Computed values

Zr2CoPd3Ge3 in Amm2; HSE12s; near-Fermi-level density of states (DOS, window half-width ≈ 0.4 eV): 0.454 states/eV per atom
ordered Sn0.4Ge0.6Se0.2Te0.8 in Cm, neutral Te on the Ge site (site 2 of 3), 30-atom supercell, referenced to the pure elements; HSE06 hybrid DFT (remark: doubtful: it includes the strain energy of another functional's geometry); formation enthalpy: 1.31 eV
TiIrO4 in Pmn21; r²SCAN+SOC; near-Fermi-level density of states (DOS, window half-width ≈ 0.4 eV): 0.293 states/eV per atom
KNa4I5 in Immm, (100) surface, 6.9 Å film; HSE12; E_vac − E_VBM: 6.19 eV
Cu3SbSe4 in I-42m, Ti substituting for Sb, 1 in 4; PET-OMAD-S (machine-learned potential); substitution energy E_sub: -2.20 eV
V5W4Cr(101) surface in P4/mmm, film 11.8 angstroms in thickness; vdW-DF-cx; WF: 3.43 eV
FePt4 in R-3m; PBEsol+DMFT; largest long-lived d-shell local moment in the paramagnetic state: 2.738 μ_B; largest unscreened (instantaneous) d-shell local moment: 2.924 μ_B
Ga2SeS, Bi substituting for Se in a sheet, 1 in 8; DFT-LDA (remark: doubtful); net magnetic moment of the simulation cell (spin only): 0.344 μ_B; maximum local spin moment: 0.058 μ_B
V8Cr in I4/mmm, (100) surface, 17.7 Å film; HSE06 hybrid DFT; calculated energy gap: 0.00 eV
LaGa in C2/c, Si at the Ga position, site fraction 1/14; r2SCAN meta-GGA; near-Fermi-level density of states (DOS, window half-width ≈ 0.4 eV): 0.863 states/eV per atom
Ti7As2S2 in Imm2, neutral S vacancy, 33-atom cell, from the pure elements; DFT-LDA (remark: doubtful: it includes the strain energy of another functional's geometry); formation enthalpy: 5.51 eV
Mo3S3Br in R-3, neutral Mo on the Br site, 28-atom supercell; DFT (PBEsol); near-Fermi-level density of states (DOS, window half-width ≈ 0.4 eV): 0.422 states/eV per atom